DFT results

Within optB88-vdW//rev-vdW-DF2, SiFI2 adsorbed on Si-terminated C54-TiSi2(111) (remark: the same calculation in rev-vdW-DF2 missed its lab check) is found to have a formation energy (against HF(g), SiH4(g), HI(g) and H2(g)) of -3.77 eV.

The reaction SiH3* → SiH2* + H* (decomposition of an adsorbed fragment; the group's H moves to a surface C atom that is bonded to its site) at two bonded surface atoms (Si-SiH3 and bare C) on otherwise H-covered 4H-SiC(11-20) (1.07 nm² cell) was studied in r2SCAN+rVV10, where its H-C distance at the transition state (a bond that the reaction forms) equals 1.58 Å, its Si-H distance at the transition state (a bond that the reaction breaks) equals 1.73 Å and its lower bound on the transition state's imaginary frequency equals 1614 cm-1.

Within LC-ωPBE-D3(BJ)/SMD//B3LYP-D4 with no outer waters, the aqueous conversion of [Fe(CH3S)(H2O)5]²⁺ (octahedral, sextet, ligand bound by 1 thiol S) to [Fe(CH3S)(H2O)6]²⁺ (pentagonal bipyramidal, sextet, ligand bound by 1 thiol S) (balanced by liquid water; ligand, in any protonation state: methanethiolate) (remark: not checked against measurements; a ligand is largely a radical, so the oxidation state is only formal) is found to have a standard Gibbs energy change at 25 °C of 45.5 kJ/mol.

the gas-phase dissociative ionization e⁻ + MoO2(Me-amd)2 → MoO2(Me-amd)⁺ + Me-amd + 2 e⁻ (Me-amd: N,N'-dimethylacetamidinato) was studied in PBE0-D3(BJ)//ωB97X-D3(BJ) (remark: not checked against measurements), where its thermochemical threshold energy at 0 K equals 9.98 eV.

Within r2SCAN, an In atom (bonded to 6 O; 3.82 Å from the defect) at an O vacancy holding one H (charge +1; as H on metal; the missing O was bonded to 1 In and 3 Zn; nearest metals Zn at 1.7 Å, Zn at 1.9 Å, In at 2.2 Å, Zn at 2.5 Å and Ga at 3.6 Å) in amorphous oxide with a metal composition of In:Ga:Zn = 1:1:4 (remark: not checked against measurements; a learned potential made the glass; without the cell's charged background, about 0.2 eV higher per unit of positive charge; with the core hole its sign may differ) is found to have an initial-state In 1s binding-energy shift (relative to its element's mean in the defect-free film) of -0.25 eV and an initial-state In 1s binding-energy shift (relative to the same atom without the defect) of 0.04 eV.

*CHCHCCH + *O → *CHCHCC + *OH on Ru(10-15) was studied in optB88-vdW//rev-vdW-DF2 (remark: the same calculation in rev-vdW-DF2 missed its lab check), where its activation barrier from the separately adsorbed reactants equals 1.32 eV.

Within r2SCAN+rVV10, a 2-atom Co cluster on monolayer MoSe2 (unreacted with the surface) (remark: this method missed its lab check; an atom lies within the surface; rests on an intact structure that is metastable against reacting with the surface; the flat form isn't level) is found to have an energy of the heaped or upright form less the flat-lying form of 0.50 eV.

An O atom (bonded to 3 Ga at 1.85 to 1.92 Å) in a-In-Ga-O (cation ratio In:Ga = 1:5) (pristine, quenched model 2) was studied in r2SCAN (remark: such values missed their lab check; a learned potential made the glass), where its quadrupole coupling C_Q of ¹⁷O equals 4.01 MHz and its field-gradient asymmetry η equals 0.60.

Within transition-state theory on r2SCAN+rVV10, one CH4 molecule in a-SiO2 (in the ring of 7 Si and 7 O forming one cell's limiting constriction, whose centre lies 2.02 Å from the nearest atom of the undistorted network, shortest contact 1.96 Å for H···O) (remark: not checked against measurements; a learned potential made the glass; uncertain by an order of magnitude or more; a real film may be far more permeable) is found to have a log10 of the permeability in mol/(m s Pa) (that cell's, dilute gas, 25 °C) of -41.5, a log10 of the permeability in mol/(m s Pa) (that cell's, dilute gas, 200 °C) of -31.8, a log10 of the permeability in mol/(m s Pa) (that cell's, dilute gas, 400 °C) of -26.8 and a log10 of the permeability in mol/(m s Pa) (that cell's, dilute gas, 900 °C) of -21.6.

Within RPBE on r2SCAN+rVV10 geometries, one Fe atom on free-standing monolayer 1H-WSe2 with a vacancy of one W and three of its Se neighbours (cut from the upper face) (remark: the same calculation in r2SCAN+rVV10 missed its lab check) is found to have a binding energy (at its deepest site, against the free atom, positive if bound) of 4.61 eV and an energy relative to an adatom on the pristine sheet (at its deepest site) of -3.78 eV.

Within PBEsol, interstitial Cr in β-Si3N4 (P63/m) (in the lowest form on its migration path) (remark: not checked against measurements) is found to have a relaxation volume (charge +1, Fermi level at the valence band top) of 2.9 Å³ and a relaxation volume (charge +1, Fermi level at the conduction band bottom) of 5.0 Å³.

Within ωB97M-V//PBE0-D3(BJ), the gas-phase reaction Al(C2H5)2(CH3O) → AlH(C2H5)(CH3O) + C2H4 (remark: this method missed its lab check on main-group barriers) is found to have an activation enthalpy at 298 K (one step) of 150.3 kJ/mol.

Within B2GP-PLYP-D3(BJ)//ωB97X-D3(BJ), the gas-phase EI fragmentation pathway GaClBr + e⁻ → GaBr + Cl⁺ + 2e⁻ (remark: not checked against measurements) is found to have a thermochemical threshold energy at 0 K of 14.95 eV.

The band of the O-C stretch of C bonded to Mo and O (the lower in wavenumber of 2 such; one mode per cell) at the reacting site after the step Mo(CO)6 → Mo(CO)5* + CO on hydroxylated monoclinic HfO2(-111) with terminal and bridging OH densities of 2.3 and 2.3 nm⁻² respectively (A_cell = 1.3 nm²) was studied in PBEsol (remark: not checked against measurements; the product may have lower forms), where its infrared intensity (per cell, field normal to the surface) equals 7.9 km/mol.

[AsO3(HO2)]²⁻ dissolved in water (tetrahedral, singlet, ligand bound by 1 O, protonated at O; ligand, in any protonation state: peroxide) was studied in B3LYP-D4/C-PCM with no outer waters, where its bond length from As to the ligand's O equals 1.887 Å, its shortest bond length from As to oxo equals 1.674 Å and its longest bond length from As to oxo equals 1.690 Å.

the gas-phase reaction Si(CH3)3(N(CH3)2) + Si(O)(OSiH3)3 → Si(CH2)(CH3)2(N(CH3)2) + Si(OH)(OSiH3)3 (second reactant: a molecular model of a non-bridging oxygen, which is an Si-O radical; surface modeled: silica) was studied in transition-state theory with Eckart tunneling on PW6B95-D3(BJ)//ωB97X-D3(BJ) (remark: not checked against measurements; overstated, as the saddle lies below the reactants), where its log10 of the rate constant in cm³ molecule⁻¹ s⁻¹ (100 °C, high-pressure limit) equals -13.6, its log10 of the rate constant in cm³ molecule⁻¹ s⁻¹ (200 °C, high-pressure limit) equals -14.5, its log10 of the rate constant in cm³ molecule⁻¹ s⁻¹ (300 °C, high-pressure limit) equals -15.0 and its log10 of the rate constant in cm³ molecule⁻¹ s⁻¹ (400 °C, high-pressure limit) equals -15.4.